Computed values

crystal, space group, case, functional, remark, result
monoclinic ordered Hf0.5Zr0.5O2, P2_1/m, "(010) surface, 7.1 Å film", GGA-PBEsol, -, ionization energy 5.85 eV
BaSbCl, Cc, "(010) surface, 5.3 Å film", WC, "doubtful: the cells may differ in a second way, such as a distortion that only some of them made, so their differences needn't come from the stated change", E_vac − E_F 3.52 eV
HfSTe, -, "neutral missing sulfur atom (v_S) in a sheet, 36-atom cell, from the pure elements", RPBE, doubtful: it includes the strain energy of another functional's geometry, formation energy 4.15 eV
rhombohedral BiSbTe3, R3m, "two-dimensional (2D) nanosheet, 3 layers", GGA-PBE, doubtful, electron affinity (EA) 4.45 eV
orthorhombic CuBiSCl2, Cmcm, "tin atom occupying a bismuth lattice site (Sn_Bi), 16.7% Sn", PBE+D3(BJ), -, total spin moment m_s of the cell 0.997 μB; maximum local spin moment 0.122 μB
LaYO3, P3m1, "(11-20) surface, 7.6 Å film", GGA-PBEsol, -, surface energy per unit area 1.15 J/m2
InGaBi2, P-4m2, "(001) surface, 4.8 Å film", GGA-PBEsol, -, E_vac − E_F 4.66 eV
monoclinic Sn3SiGe2C6, Cm, -, PET-OMAD-S (machine-learned potential), -, bulk modulus K 153 GPa
cubic Ga2Cu, Fm-3m, "(110) surface, 8.1 Å film", MACE-MPA-0 (machine-learned potential), -, surface energy per unit area 0.75 J/m2
trigonal SnSi5C6, P3m1, -, GGA-PBE, -, a 3.177 angstrom; cell parameter along the c axis 15.68 angstrom
Ta2Mo, Fmmm, "(001) surface, 13.6 Å film", PW91, -, "near-Fermi-level density of states (DOS, window half-width ≈ 0.2 eV) 0.988 states/eV per atom"
tetragonal Li4OI2, I4/mmm, "two-dimensional (2D) nanosheet, 2 layers", PBEsol+D3(BJ), -, electron affinity (EA) 1.54 eV
hexagonal CsRbMg2Cl6, P-6m2, -, GGA-PBE, -, "orientationally averaged electronic relative permittivity ε_r,∞ 2.598"
tetragonal Ag2TlInI4, I422, -, GGA-PBEsol, -, electron effective mass m* 0.38 m0
cubic Rb3NaMg4F12, Im-3m, -, vdW-DF-cx, -, electron effective mass m* 0.50 m0
rhombohedral TiBi2AlO6, R-3, "(11-20) surface, 8.3 Å film", DFT-LDA, doubtful: it includes the strain energy of another functional's geometry, surface energy per unit area 1.01 J/m2